Task: estimate the r²SCAN result for the (10-12) symmetric tilt boundary about the [1-210] axis in hexagonal close-packed Re (remark: not checked against measurements).
Answer: work of separation 6.41 J/m²

Q: What does transition-state theory on rev-vdW-DF2//r2SCAN+rVV10 give for the reaction [C2HN3]H* + RuO4 → [C2HN3]ORuO2(OH)* at a full inhibitor layer of 1,2,4-triazole (bound by triazole → C2H2N3* + ½ H2; 5.4 per nm²) on Cu (111), bare (surface cell area 1.48 nm², p = 10 Pa) (remark: not checked against measurements; from a constrained structure, not a true saddle; with estimated vibrations)?
A: The log10 of the net rate per site in s⁻¹, ignoring competing reactions (150 °C) is -10.8, the log10 of the net rate per site in s⁻¹, ignoring competing reactions (250 °C) is -8.6 and the log10 of the net rate per site in s⁻¹, ignoring competing reactions (350 °C) is -7.1.

Task: estimate the r²SCAN result for an O atom (bonded to 3 In and 1 Zn; 2.92 Å from the defect) at interstitial H (charge -1; as H on metal; nearest metals Ga at 1.8 Å, In at 1.9 Å, Ga at 2.8 Å, In at 3.1 Å and In at 3.3 Å) in amorphous oxide with a metal composition of In:Ga:Zn = 2:2:1 (remark: such values missed their lab check; a learned potential made the glass; usually not the lowest form at this charge; the sign means little, as η is near 1).
Answer: quadrupole coupling C_Q of ¹⁷O -2.73 MHz and field-gradient asymmetry η 0.94

Q: What does transition-state theory on optB88-vdW//r2SCAN+rVV10 give for the reaction Hf(NMe2)4 → Hf(NMe2)3* + NMe2* (Hf(NMe2)4 = tetrakis(dimethylamido)hafnium) at a full inhibitor layer of benzaldehyde (bound by benzaldehyde → C7H5O* + ½ H2; 2.0 per nm²) on bare W(110) (1.48 nm² cell, gas at 10 Pa) (remark: not checked against measurements; from a constrained structure, not a true saddle; the inhibitors move aside, over an unknown barrier; with estimated vibrations)?
A: The log10 of the rate constant of the reaction from the adsorbed state in s⁻¹ (250 °C) is 1.4.

Task: estimate the r2SCAN-D4/SMD//B3LYP-D4 result for hydrolysis of the Si–O bond in Si(OH)3-OSn(OH)3 (tin silicate cluster model) by water in aqueous solution (in neat water with 3 additional explicit waters, associative route) (remark: this method missed its lab check; the change with temperature is unreliable; the metal has fewer neighbors than in many solids, so may react far more easily than its film; the metal may hold too few waters; forms with a further bridge, which can be much lower, were left out).
Answer: log10 of the Eyring rate per bond in s⁻¹ (80 °C, in pure water) 3.6 and log10 of the Eyring rate per bond in s⁻¹ (160 °C, in pure water) 5.2

Task: estimate the LAK result for rock-salt TiC (relaxed using the r2SCAN functional).
Answer: mean Fermi velocity 7.35 ×10⁵ m/s

Task: estimate the r2SCAN+rVV10 result for substitutional Zr on the B site (Zr_B) in h-BN (#194) (remark: the spin is unsure).
Answer: unpaired electrons (charge +1) 0.0, unpaired electrons (charge 0) 1, unpaired electrons (charge -1) 2, local moment on the Zr atom (charge 0, in its PAW sphere) 0.44 μB and local moment on the Zr atom (charge -1, in its PAW sphere) 0.69 μB

Task: estimate the HSE result for an O vacancy with added 2 H near the interface of amorphous HfO2 on amorphous InGa3Zn2O8 (6.3 Å into the amorphous InGa3Zn2O8 from interface 1) (remark: one site in one model; a nearby site is lower; a lower state of another sort isn't counted; a lower structure may be missing; the passivant doesn't stay bonded at the defect; not checked against measurements).
Answer: binding energy (positive if bound) relative to 2 free H atoms (charge +2 before and after) 6.52 eV

Q: What does RPBE//rev-vdW-DF2 give for the reaction CH2CHCHC* → CHCHCHC* + H* on Si-terminated Mo3Si(110) (remark: not checked against measurements)?
A: The reaction energy (each species adsorbed separately) is 0.43 eV.

Task: estimate the rev-vdW-DF2//r2SCAN+rVV10 result for the etch step (*N)2(*NH)SiF + H2O(g) → (*N)2SiF(OH)···*NH2 (H2O adding across the Si-N back bond (to *NH)) on (0001) surface of β-Si3N4 terminated by F (6.0 nm⁻²) and NH (6.0 nm⁻²) (1.50 nm² supercell) (remark: not checked against measurements).
Answer: adsorption energy before reaction (negative if bound) -0.39 eV and reaction energy (from the separated reactants to the product) 0.59 eV

Task: estimate the PBE0-D3(BJ)/SMD//B3LYP-D4 with no outer waters result for the ligand substitution reaction [Ru(H2O)6]³⁺ + C2H4N4 → [Ru(C2H4N4)(H2O)5]³⁺ + H2O in water (ligand, in any protonation state: 3-amino-1,2,4-triazole) (remark: the same calculation in ωB97M-V/SMD missed its lab check; the method's mean absolute error on like measurements is 8.8 log units).
Answer: log10 of the binding constant at 25 °C 13.4

Q: What does B3LYP-D4/C-PCM give for the aqueous oxidation of the Si-Ge bond of Si(SiH3)2(OH)-GeH3 (a cluster model of SiGe) by H2O2 (3 further explicit waters, etchant at 1 mol/L, multistep oxidation) (remark: this method missed its lab check; ωB97M-V's barriers for Ge and SiGe are far above those from measured etch rates)?
A: The Gibbs energy rise at 25 °C (between the two points that set ωB97M-V's barrier) is 86.1 kJ/mol.

Q: What does rev-vdW-DF2 give for atomic N on the Si-terminated MnP-type RhSi(011) surface (axes b < a < c, 1.3 N atoms/nm², most stable site)?
A: The vibrational frequency of N in the fixed host (lowest of three modes) is 261 cm⁻¹, the vibrational frequency of N in the fixed host (middle of three modes) is 445 cm⁻¹ and the vibrational frequency of N in the fixed host (highest of three modes) is 555 cm⁻¹.

Task: estimate the GGA-PBEsol result for interfacial Nb in Mo(110)/bcc Ta(110) matched in a coincidence cell (1 solute per 0.63 nm², 9:8 surface unit cell match, twist angle 19.5°, Ta strain 1.1% and 1.1%) (remark: the same calculation in r2SCAN missed its lab check; an idealized interface, with no sites tried inside the Ta; an atom of the conductor has entered the other material).
Answer: Rice-Wang change in the work of separation per solute atom (negative if embrittling) (solute on the Mo fracture surface) -0.23 eV

Q: What does r2SCAN ΔSCF on r2SCAN+rVV10 geometries give for an F atom (in ClF, which has no bond to the surface; bonded to Cl) of reacted ClF3 (split into ClF (with no bond to the surface), CH3F (with CH3 from the slab, with no bond to the surface) and F (on Si)) on α-cristobalite SiO2(101) with a surface Si–CH3 density of 4.9 nm⁻² (adsorbate coverage of 0.61 per nm²) (remark: not checked against measurements; other products may be lower)?
A: The initial-state part of the F 1s shift (relative to F bonded to Cl in gaseous ClF3, the mean over its unlike such atoms) is -0.27 eV.

Q: What does rev-vdW-DF2 give for the reaction OH* → H* + O* on Rh(111) precovered with 9.9 O per nm² (1.01 nm² cell) (remark: this method missed its lab check on clean surfaces' barriers; the layer rearranges into a higher form than its reference, and a lower one may exist; the search may have missed a lower arrangement of the layer)?
A: The activation barrier from the adsorbed reactant is 1.35 eV and the energy of the transition state less that on the clean surface, both relative to the gas is 1.19 eV.